First-principles data

## Ba3CaRu2O9 (space group P-3m1), (01-11) surface, ending in CaRu2O6 over O, from the bulk band edges
HSE06 hybrid DFT results
E_vac − E_VBM: 6.11 eV

## (100)-oriented GePd8 surface (space group I4/mmm), half a plane of Pd2Ge termination above 3 Pd
r2SCAN meta-GGA results
mean of the two principal surface stresses (tension positive): 2.2 N/m